trigonal ZrPd2P2 (P-3m1), neutral C_i, 30-atom cell, from the pure elements by r2SCAN meta-GGA -> formation energy 2.8 eV
rhombohedral RbYIn2Cl6 (R3), Br_Cl (site 2 of 2), 1 in 24 by DD-RSH-CAM -> calculated widest gap near the Fermi level 5.447 eV, calculated gap between filled and empty levels 5.447 eV
ScFeSi, film, in (100) orientation,, about 10 Å thick (on the ordered crystal's own axes) by r2SCAN meta-GGA -> net magnetic moment 0.6 μB per atom
orthorhombic K2Ag2GeSe4 (Fddd) by r2SCAN meta-GGA -> volume 28 Å³ per atom
ScRhZn4 (F-43m) by rev-vdW-DF2 -> calculated widest gap near the Fermi level 0.412 eV, calculated gap between filled and empty levels 0.412 eV
Pt2Ni2Cu2Al9 (P-3m1), Sn substituting for Al (next to 6 Ni), 1 in 27 by GAM -> substitution energy 0.3 eV
orthorhombic WAlO4 (Cmmm), Lu_W, 1 in 4 by HISS (remark: doubtful: the average over energy may be far from the value at the Fermi level itself, and can even change the other way) -> density of states within about 0.4 eV of the Fermi level 0.116 states/eV per atom
tetragonal Mg5Rh4Pd (P4/mmm) by MS1 -> density of states within about 0.2 eV of the Fermi level 0.401 states/eV per atom
tetragonal In2GaTe2Se(100) surface (I4mm), 6.3 Å film by r2SCAN meta-GGA -> density of states within about 0.2 eV of the Fermi level 0.262 states/eV per atom
rhombohedral Sc4PtCu2Al (R-3m) by SG4 -> density of states within about 0.2 eV of the Fermi level 0.746 states/eV per atom
TaIr2, film, in (010) orientation,, about 12 Å thick by r2SCAN meta-GGA -> work function 5.1 eV
orthorhombic Mg4La2PtAg (Amm2) by PET-OMat-S (machine-learned potential) -> lowest optical phonon at the zone centre (negative if imaginary) 49.10 cm⁻¹